DFT results

monoclinic Na<sub>3</sub>Li<sub>3</sub>Cl<sub>4</sub>I<sub>2</sub> (P2/m)
functional: DFT (PBEsol)
lattice parameter a: 6.931 Å
cell length b: 3.996 Å
unit cell dimension c: 9.692 Å
volumetric mass density: 3.003 g cm⁻³
avg. NN distance r<sub>NN</sub>: 2.721 Å
cell angle beta (conventional cell): 90.39 °

GeSiSb2O (Cc)
functional: DFT (PBEsol)
lattice parameter a: 11.30 Å
cell length b: 6.519 Å
unit cell dimension c: 6.440 Å
volumetric mass density: 5.042 g cm⁻³
avg. NN distance r<sub>NN</sub>: 2.082 Å
cell angle beta (conventional cell): 90.79 °

Sm3CoPt2In3 (P-6)
functional: DFT (PBE)
lattice parameter a: 7.617 Å
unit cell dimension c: 3.992 Å

sodium molybdenum sulfide NaMoS3 (Pm-3m), at 1.5 GPa
functional: DFT-LDA
lattice parameter a: 4.636 Å
volumetric mass density: 3.586 g cm⁻³
avg. NN distance r<sub>NN</sub>: 2.510 Å
shortest S nearest-neighbour distance: 2.318 Å
longest center-to-vertex distance in the S coordination polyhedron: 2.318 Å
relative volume variation: -1.491 %